First-principles data

Formula & Functional & Remark & Result \\
\hline
a-Al0.53La0.38Zr0.09O1.545 & r2SCAN+rVV10 & a learned potential made the glass; this method failed its lab check; its conductivities tend to be low & Allen–Feldman κ at 600 K 0.982 W/(m·K) \\
a-HfZrSiAlOxNy (Hf:Zr:Si:Al = 45:23:18:14, O:N = 77:23) & r2SCAN+rVV10 & a learned potential made the glass; this method failed its lab check; its conductivities tend to be low & Allen–Feldman κ at 100 K 0.367 W/(m·K); Allen–Feldman κ at 150 K 0.522 W/(m·K); Allen–Feldman κ at 200 K 0.643 W/(m·K); Allen–Feldman κ at 250 K 0.733 W/(m·K); Allen–Feldman κ at 400 K 0.885 W/(m·K); Allen–Feldman κ at 500 K 0.933 W/(m·K) \\
amorphous HfAlTiO$_{x}$ (Hf:Al:Ti = 70:21:9) & r2SCAN+rVV10 & a learned potential made the glass; this method failed its lab check; its conductivities tend to be low & Allen–Feldman κ at 600 K 0.994 W/(m·K) \\
a-Ta0.67Ba0.33O2.005 & r2SCAN+rVV10 & a learned potential made the glass; this method failed its lab check; its conductivities tend to be low & Allen–Feldman κ at 600 K 0.576 W/(m·K) \\
a-Ge0.34As0.28Te0.38 & r2SCAN+rVV10 & a learned potential made the glass; this method failed its lab check; its conductivities tend to be low & Allen–Feldman κ at 100 K 0.143 W/(m·K); Allen–Feldman κ at 150 K 0.150 W/(m·K); Allen–Feldman κ at 200 K 0.153 W/(m·K); Allen–Feldman κ at 250 K 0.155 W/(m·K); Allen–Feldman κ at 400 K 0.157 W/(m·K); Allen–Feldman κ at 500 K 0.157 W/(m·K) \\
amorphous Al61Zr31Hf8 oxide & r2SCAN+rVV10 & a learned potential made the glass; this method failed its lab check; its conductivities tend to be low & Allen–Feldman κ at 600 K 1.35 W/(m·K) \\
a-As0.5Sb0.14Se0.36 & r2SCAN+rVV10 & a learned potential made the glass; this method failed its lab check; its conductivities tend to be low & Allen–Feldman κ at 600 K 0.147 W/(m·K) \\
amorphous Sb38Ge20Te23Se19 & r2SCAN+rVV10 & a learned potential made the glass; this method failed its lab check; its conductivities tend to be low & Allen–Feldman κ at 100 K 0.146 W/(m·K); Allen–Feldman κ at 150 K 0.152 W/(m·K); Allen–Feldman κ at 200 K 0.155 W/(m·K); Allen–Feldman κ at 250 K 0.156 W/(m·K); Allen–Feldman κ at 400 K 0.157 W/(m·K); Allen–Feldman κ at 500 K 0.158 W/(m·K) \\